Computed values

- Hg₃MgTe₄ (P-4m2): revTPSS ΔEf -0.29 eV atom⁻¹
- ZnHgSeS (Cc), +1.2% uniaxial strain along [010]: GGA-PBEsol minimum optical phonon frequency ω_min at the Γ point (imaginary modes negative) 33.54 cm⁻¹